Calculated properties

ScNi3Ga2 (space group C2/m) was studied in r2SCAN, where its theoretical density equals 7.47 g/cm³, its signed distance to the hull of all other phases (positive above) equals 24 meV atom⁻¹, its E_coh per atom equals 4.48 eV atom⁻¹ and its density of states at the Fermi level equals 0.46 per eV per atom.

Within r2SCAN+rVV10, Li9AgCd2 (space group P-1) (remark: 17% if the elements aren't told apart) is found to have a surface area fraction of the dominant form on the equilibrium crystal shape of 12 %.

Within DD-RSH-CAM with spin-orbit coupling, InSeS (space group P21/c) is found to have a theoretical VBM–CBM gap of 2.2 eV.

Within HSE06, CdGa4Sb4S (space group R3m) is found to have a theoretical VBM–CBM gap of 0.7 eV.